Computed values

| Formula | Symmetry | Case | Method | Remark | Result |
|---|---|---|---|---|---|
| RhAl | Pm-3m | free-standing (110) slab, 0.63 nm thick,, conduction along [1-10] at 300 K, 3 atomic planes thick | r²SCAN | not checked against measurements | Sharvin conductance per unit width with E_F shifted by -0.2 eV 4.55 G₀/nm; Sharvin conductance per unit width with E_F shifted by -0.1 eV 5.04 G₀/nm; Sharvin conductance per unit width with E_F shifted by +0.1 eV 5.82 G₀/nm; Sharvin conductance per unit width with E_F shifted by +0.2 eV 6.74 G₀/nm |
| Mo | Im-3m | free-standing (100) slab, 0.95 nm thick,, conduction along [001] at 300 K, 6 atomic planes thick | PBEsol + non-self-consistent spin-orbit coupling on rescaled r2SCAN geometries | not checked against measurements | Sharvin conductance per unit width with E_F shifted by -0.2 eV 13.9 G₀/nm; Sharvin conductance per unit width with E_F shifted by -0.1 eV 14.1 G₀/nm; Sharvin conductance per unit width with E_F shifted by +0.1 eV 10.6 G₀/nm; Sharvin conductance per unit width with E_F shifted by +0.2 eV 9.08 G₀/nm |
| RuAl | Pm-3m | free-standing (100) slab, 3.13 nm thick,, thickness 21 atomic layers, two Al-terminated surfaces, T = 300 K, I ∥ [011] | PBEsol on rescaled r2SCAN geometries | not checked against measurements | ballistic conductance per unit width 46.2 G₀/nm; Sharvin conductance per unit cross section G_Sh/A 1.15 ×10¹⁵ S/m²; per-area ballistic conductance ratio (G/A)/(G/A)_bulk 0.836; fraction of bulk conductivity at the same constant scattering time 0.824 |
| Ta | Im-3m | free-standing (110) slab, 0.23 nm thick,, conduction along [1-1-1] at 300 K, thickness of 1 atomic plane | PBEsol + non-self-consistent spin-orbit coupling on rescaled r2SCAN geometries | not checked against measurements | Sharvin conductance per unit width with E_F shifted by -0.2 eV 6.46 G₀/nm; Sharvin conductance per unit width with E_F shifted by -0.1 eV 4.90 G₀/nm; Sharvin conductance per unit width with E_F shifted by +0.1 eV 7.21 G₀/nm; Sharvin conductance per unit width with E_F shifted by +0.2 eV 7.26 G₀/nm |
| MoP | P-6m2 | free-standing 1.11 nm thick (0001) film, 7 atomic layers, both faces P-terminated, 300 K, current along [11-20] | PBEsol + non-self-consistent spin-orbit coupling on rescaled r2SCAN geometries | not checked against measurements; very sensitive to the Fermi level | ballistic conductance per unit width 4.05 G₀/nm; Sharvin conductance per unit cross section G_Sh/A 0.284 ×10¹⁵ S/m²; per-area ballistic conductance ratio (G/A)/(G/A)_bulk 0.452; fraction of bulk conductivity at the same constant scattering time 0.239 |
| Ir | Fm-3m | free-standing (100) slab, 4.04 nm thick,, conduction along [011] at 300 K, 21 atomic planes thick | r²SCAN | not checked against measurements; a lower magnetic state may have been missed | Sharvin conductance per unit width with E_F shifted by -0.2 eV 84.7 G₀/nm; Sharvin conductance per unit width with E_F shifted by -0.1 eV 85.7 G₀/nm; Sharvin conductance per unit width with E_F shifted by +0.1 eV 89.5 G₀/nm; Sharvin conductance per unit width with E_F shifted by +0.2 eV 91.0 G₀/nm |
| Rh | Fm-3m | free-standing (100) slab, 1.14 nm thick,, thickness: 6 atomic layers, top-side adsorbate: ordered N at 6.9 atoms/nm², temperature: 300 K, transport direction: [011] | PBEsol on rescaled r2SCAN geometries | not checked against measurements | Sharvin conductance per unit width with E_F shifted by -0.2 eV 19.2 G₀/nm; Sharvin conductance per unit width with E_F shifted by -0.1 eV 19.3 G₀/nm; Sharvin conductance per unit width with E_F shifted by +0.1 eV 20.3 G₀/nm; Sharvin conductance per unit width with E_F shifted by +0.2 eV 19.7 G₀/nm |
| TiSi2 | Fddd | free-standing 0.85 nm thick (001) film, with a the shortest axis and c the longest, 4 atomic layers, 300 K, current along [1-10] | RPBE on rescaled r2SCAN geometries | not checked against measurements | Sharvin conductance per unit width with E_F shifted by -0.2 eV 6.16 G₀/nm; Sharvin conductance per unit width with E_F shifted by -0.1 eV 6.75 G₀/nm; Sharvin conductance per unit width with E_F shifted by +0.1 eV 7.70 G₀/nm; Sharvin conductance per unit width with E_F shifted by +0.2 eV 8.27 G₀/nm |
| Al | Fm-3m | free-standing (110) slab, 2.96 nm thick,, conduction along [1-10] at 300 K, 21 atomic planes thick | r²SCAN | not checked against measurements | Sharvin conductance per unit width with E_F shifted by -0.2 eV 45.7 G₀/nm; Sharvin conductance per unit width with E_F shifted by -0.1 eV 46.6 G₀/nm; Sharvin conductance per unit width with E_F shifted by +0.1 eV 47.1 G₀/nm; Sharvin conductance per unit width with E_F shifted by +0.2 eV 46.5 G₀/nm |
| NiAl | Pm-3m | free-standing 1.21 nm thick (110) film, 6 atomic layers, 300 K, current along [001] | r²SCAN | not checked against measurements | ballistic conductance per unit width 15.6 G₀/nm; Sharvin conductance per unit cross section G_Sh/A 0.997 ×10¹⁵ S/m²; per-area ballistic conductance ratio (G/A)/(G/A)_bulk 1.01; fraction of bulk conductivity at the same constant scattering time 0.863 |
| MoSi₂ | I4/mmm | free-standing (110) slab, 0.68 nm thick,, thickness: 3 atomic layers, top-side adsorbate: ordered H at 5.6 atoms/nm², temperature: 300 K, transport direction: [1-10] | RPBE on rescaled r2SCAN geometries | not checked against measurements | ballistic conductance per unit width 3.24 G₀/nm; Sharvin conductance per unit cross section G_Sh/A 0.366 ×10¹⁵ S/m²; per-area ballistic conductance ratio (G/A)/(G/A)_bulk 3.16; fraction of bulk conductivity at the same constant scattering time 2.01; G_bal/G_bal,clean along the same crystal direction 0.581 |
| NiSi | Pnma | free-standing (100) slab, 0.77 nm thick,, 12 atomic planes, both sides ending in Si 0.87 Å above the adjacent Ni plane as cut, ordered O overlayer adsorbed on the upper side at 5.4 atoms nm⁻², current in the [001] direction at 300 K | RPBE on rescaled r2SCAN geometries | not checked against measurements | ballistic conductance per unit width 3.26 G₀/nm; Sharvin conductance per unit cross section G_Sh/A 0.324 ×10¹⁵ S/m²; per-area ballistic conductance ratio (G/A)/(G/A)_bulk 0.661; fraction of bulk conductivity at the same constant scattering time 0.312; G_bal/G_bal,clean along the same crystal direction 0.843 |